Cs<sub>3</sub>PoSe (#174), neutral polonium vacancy (site 2 of 2), supercell size: 30 atoms, reference: pure elements by revTPSS (remark: doubtful: it includes the strain energy of another functional's geometry) -> formation enthalpy 2.56 eV